| Crystal | Symmetry | System | Method | Result |
|---|---|---|---|---|
| WMoO6 | P4mm | -0.5% biaxial strain in the (001) plane | PET-MAD-S 1.6 (machine-learned potential) | energy relative to the unstrained cell 0.791 meV/atom; mean in-plane stress, positive in tension -1.794 GPa |
| Cd4Hg2SSe5 | P3m1 | +1% uniaxial strain along [0001] | PET-OMat-S (machine-learned potential) | energy relative to the unstrained cell 0.534 meV/atom; uniaxial stress, positive in tension 0.572 GPa |
| Mg5Co9P7 | P-6 | +2% uniaxial strain along [0001] | PET-OMat-S (machine-learned potential) | energy relative to the unstrained cell 2.035 meV/atom; uniaxial stress, positive in tension 2.672 GPa |
| trigonal Ga2AlAs3 | #156 | under biaxial strain of +1.5% in the (0001) plane | GFN1-xTB (tight binding) | energy relative to the unstrained cell 3.505 meV/atom; mean in-plane stress, positive in tension 1.617 GPa |